1. 4H-SiC (P63mc), Mg on Si's site next to a vacancy of Si, in its lowest form at each charge: DFT-r2SCAN (remark: the spin is unsure; not checked against measurements) charge-state +1 relaxation volume, Fermi level pinned to the valence band edge 9.0 Å³, defect relaxation volume in charge state +1 at E_F = E_CBM 9.4 Å³, biaxial strain coefficient of the formation energy ((001) plane, tensile strain positive) in charge state +1, Fermi energy at the valence-band maximum -187 meV/%, dE_f/dε for uniaxial stress ∥ [100] (ε > 0 in tension, q = +1, E_F = E_VBM, min. over orientations) -124 meV/%, maximum strain derivative of the defect formation energy over orientations, uniaxial tension along [100], charge state +1, Fermi level at the VBM 23 meV/%
2. monoclinic ZrO2 (P21/c), N on O's site next to Y on Zr's site, in its lowest form at each charge: DFT-HSE06 (remark: not checked against measurements) charge-state +3 relaxation volume, Fermi level pinned to the valence band edge 12.2 Å³, defect relaxation volume in charge state +3 at E_F = E_CBM 10.5 Å³
3. hexagonal lanthanum oxide (P-3m1), defect pair of Ge replacing La and Y replacing La, in its lowest form at each charge: DFT-HSE06 (remark: not checked against measurements) charge-state +1 relaxation volume, Fermi level pinned to the valence band edge -4.6 Å³, defect relaxation volume in charge state +1 at E_F = E_CBM -3.8 Å³, biaxial strain coefficient of the formation energy ((001) plane, tensile strain positive) in charge state +1, Fermi energy at the valence-band maximum 316 meV/%, strain sensitivity of the charged-state formation energy at the VBM, q = +1, uniaxial tensile stress along [100], signed per unit tensile strain 54 meV/%
4. wurtzite zinc oxide, Os replacing Zn, in its lowest form at each charge: DFT-r2SCAN (remark: not checked against measurements) charge-state +2 relaxation volume, Fermi level pinned to the valence band edge 11.9 Å³, defect relaxation volume in charge state +2 at E_F = E_CBM 15.2 Å³, biaxial strain coefficient of the formation energy ((001) plane, tensile strain positive) in charge state +2, Fermi energy at the valence-band maximum -176 meV/%, strain sensitivity of the charged-state formation energy at the VBM, q = +2, uniaxial tensile stress along [100], signed per unit tensile strain -46 meV/%
5. zinc-blende gallium arsenide (F-43m), defect pair of Be replacing Ga and Se replacing As, in its lowest form at each charge: DD-r2SCAN Ω_rel at q = 0 -9.8 Å³, slope of the defect formation energy versus biaxial strain in the (001) plane (tensile positive) for charge state 0 53 meV/%, minimum ∂E_form/∂ε over orientations, uniaxial tension along [110] with lateral relaxation, charge state 0 25 meV/%, rate of change of the formation energy with uniaxial-stress tensile strain along [110], q = 0, highest value over orientations 27 meV/%
6. PtAl2 (Fm-3m), B trapped at a vacancy of Al, B next to 3 Pt and 3 Al: DFT-r2SCAN (remark: rough, from a coarse k-mesh) relaxation volume -6.6 Å³
7. C-type yttrium oxide, defect pair of Ca replacing Y and N replacing O, in its lowest form at each charge: DFT-HSE06 (remark: not checked against measurements) charge-state +2 relaxation volume, Fermi level pinned to the valence band edge 9.0 Å³, defect relaxation volume in charge state +2 at E_F = E_CBM 18.3 Å³
8. rutile germanium dioxide, defect pair of Sb replacing Ge and a missing Ge atom, in its lowest form at each charge: DD-r2SCAN (remark: not checked against measurements) charge-state -3 relaxation volume, Fermi level pinned to the valence band edge 13.1 Å³, defect relaxation volume in charge state -3 at E_F = E_CBM -12.0 Å³, biaxial strain coefficient of the formation energy ((001) plane, tensile strain positive) in charge state -3, Fermi energy at the valence-band maximum -390 meV/%, strain sensitivity of the charged-state formation energy at the VBM, q = -3, uniaxial tensile stress along [100], signed per unit tensile strain -102 meV/%
9. monoclinic HfO2 (P21/c), Sr on Hf's site next to W on Hf's site, in its lowest form at each charge: DD-r2SCAN (remark: not checked against measurements) charge-state -1 relaxation volume, Fermi level pinned to the valence band edge 8.4 Å³, defect relaxation volume in charge state -1 at E_F = E_CBM 7.1 Å³
10. β-gallium oxide, defect pair of Ca replacing Ga and Ge replacing Ga, in its lowest form at each charge: HSEsol (remark: not checked against measurements) charge-state +1 relaxation volume, Fermi level pinned to the valence band edge 9.4 Å³, defect relaxation volume in charge state +1 at E_F = E_CBM 16.5 Å³
11. ZrSiO4 (zirconium silicate) (I4_1/amd), defect pair of P replacing Si and a missing O atom, in its lowest form at each charge: DD-r2SCAN (remark: not checked against measurements) Ω_rel at q = 0 -0.8 Å³
12. c-boron nitride, defect pair of Be replacing B and C replacing N, in its lowest form at each charge: DFT-r2SCAN (remark: the pair may not be bound; not checked against measurements) charge-state -2 relaxation volume, Fermi level pinned to the valence band edge 5.5 Å³, defect relaxation volume in charge state -2 at E_F = E_CBM 4.4 Å³, biaxial strain coefficient of the formation energy ((001) plane, tensile strain positive) in charge state -2, Fermi energy at the valence-band maximum -210 meV/%, strain sensitivity of the charged-state formation energy at the VBM, q = -2, uniaxial tensile stress along [110], signed per unit tensile strain -105 meV/%
13. wurtzite aluminum nitride (P6_3mc), defect pair of Be replacing Al and S replacing N, in its lowest form at each charge: DFT-r2SCAN (remark: not checked against measurements) charge-state +1 relaxation volume, Fermi level pinned to the valence band edge 9.5 Å³, defect relaxation volume in charge state +1 at E_F = E_CBM 16.2 Å³, biaxial strain coefficient of the formation energy ((001) plane, tensile strain positive) in charge state +1, Fermi energy at the valence-band maximum -102 meV/%, dE_f/dε for uniaxial stress ∥ [100] (ε > 0 in tension, q = +1, E_F = E_VBM, min. over orientations) -47 meV/%, maximum strain derivative of the defect formation energy over orientations, uniaxial tension along [100], charge state +1, Fermi level at the VBM -15 meV/%
14. MgO (Fm-3m), B on Mg's site next to Ti on Mg's site, in its lowest form at each charge: DFT-r2SCAN (remark: not checked against measurements) charge-state +3 relaxation volume, Fermi level pinned to the valence band edge 7.1 Å³, defect relaxation volume in charge state +3 at E_F = E_CBM 36.5 Å³, min. slope of formation energy vs. (001) biaxial tensile strain across orientational variants of the defect, q = +3, E_F = VBM -113 meV/%, upper bound over defect orientations of the formation energy change per unit tensile biaxial strain in the (001) plane, charge +3, Fermi level at VBM -81 meV/%, dE_f/dε for uniaxial stress ∥ [110] (ε > 0 in tension, q = +3, E_F = E_VBM, min. over orientations) -75 meV/%, maximum strain derivative of the defect formation energy over orientations, uniaxial tension along [110], charge state +3, Fermi level at the VBM -9 meV/%
15. zinc-blende indium phosphide (F-43m), defect pair of Be replacing In and Se replacing P, in its lowest form at each charge: DFT-r2SCAN Ω_rel at q = 0 -17.4 Å³, slope of the defect formation energy versus biaxial strain in the (001) plane (tensile positive) for charge state 0 68 meV/%, minimum ∂E_form/∂ε over orientations, uniaxial tension along [110] with lateral relaxation, charge state 0 28 meV/%, rate of change of the formation energy with uniaxial-stress tensile strain along [110], q = 0, highest value over orientations 39 meV/%
16. CuAu-I ordered GaInAs2 (P-4m2), Y replacing Ga, an ordered alloy, in its lowest form at each charge: DFT-HSE06 (remark: not checked against measurements) Ω_rel at q = 0 21.1 Å³, slope of the defect formation energy versus biaxial strain in the (001) plane (tensile positive) for charge state 0 -118 meV/%, dE_f/dε for uniaxial stress along tetragonal [100], tension positive, charge state 0 -58 meV/%
17. bixbyite In2O3 (Ia-3), Ga on In's site next to Si on In's site, in its lowest form at each charge: DD-r2SCAN (remark: not checked against measurements) charge-state +1 relaxation volume, Fermi level pinned to the valence band edge -16.7 Å³, defect relaxation volume in charge state +1 at E_F = E_CBM -11.0 Å³, min. slope of formation energy vs. (001) biaxial tensile strain across orientational variants of the defect, q = +1, E_F = VBM 113 meV/%, upper bound over defect orientations of the formation energy change per unit tensile biaxial strain in the (001) plane, charge +1, Fermi level at VBM 245 meV/%, dE_f/dε for uniaxial stress ∥ [110] (ε > 0 in tension, q = +1, E_F = E_VBM, min. over orientations) -33 meV/%, maximum strain derivative of the defect formation energy over orientations, uniaxial tension along [110], charge state +1, Fermi level at the VBM 111 meV/%
18. α-quartz silica (P3_221), defect pair of N replacing O and Sn replacing Si, in its lowest form at each charge: DD-r2SCAN (remark: not checked against measurements) charge-state -1 relaxation volume, Fermi level pinned to the valence band edge 19.0 Å³, defect relaxation volume in charge state -1 at E_F = E_CBM -1.6 Å³, biaxial strain coefficient of the formation energy ((001) plane, tensile strain positive) in charge state -1, Fermi energy at the valence-band maximum -91 meV/%, dE_f/dε for uniaxial stress ∥ [100] (ε > 0 in tension, q = -1, E_F = E_VBM, min. over orientations) -69 meV/%, maximum strain derivative of the defect formation energy over orientations, uniaxial tension along [100], charge state -1, Fermi level at the VBM 6 meV/%
19. sphalerite zinc selenide, interstitial F atom, in the lowest form on its migration path: DFT-HSE06 (remark: not checked against measurements) charge-state -1 relaxation volume, Fermi level pinned to the valence band edge 5.3 Å³, defect relaxation volume in charge state -1 at E_F = E_CBM -6.3 Å³
20. C (carbon) (Fd-3m), selenium replacing carbon at the intrinsic stacking fault on the (111) plane, charge 0: r2SCAN (VASP) relaxation volume far from the fault 13.0 Å³
21. germanium-I, In–vacancy pair, in its lowest form at each charge: DD-r2SCAN charge-state -2 relaxation volume, Fermi level pinned to the valence band edge -14.1 Å³, defect relaxation volume in charge state -2 at E_F = E_CBM -29.6 Å³, min. slope of formation energy vs. (001) biaxial tensile strain across orientational variants of the defect, q = -2, E_F = VBM 64 meV/%, upper bound over defect orientations of the formation energy change per unit tensile biaxial strain in the (001) plane, charge -2, Fermi level at VBM 95 meV/%, dE_f/dε for uniaxial stress ∥ [110] (ε > 0 in tension, q = -2, E_F = E_VBM, min. over orientations) -51 meV/%, maximum strain derivative of the defect formation energy over orientations, uniaxial tension along [110], charge state -2, Fermi level at the VBM 114 meV/%
22. NiSi2 (nickel disilicide) (Fm-3m), interstitial H (H(i)) diffusion, at the highest saddle for diffusion in three dimensions, H next to 2 Si and 2 Ni: DFT-r2SCAN (remark: rough, from a coarse k-mesh) relaxation volume 7.7 Å³
23. rhombohedral lanthanum aluminate, Cr replacing Al, in its lowest form at each charge: DFT-r2SCAN (remark: rough, as the host's stress is far from linear; not checked against measurements) Ω_rel at q = 0 4.4 Å³
24. α-titanium, Rh substitutional: RPBE (remark: the same calculation in PBEsol missed its lab check) relaxation volume -5.6 Å³, rate of change of formation energy with (001) in-plane biaxial tensile strain 35 meV/%, strain coefficient of the formation energy for uniaxial stress along [100], tension positive 11 meV/%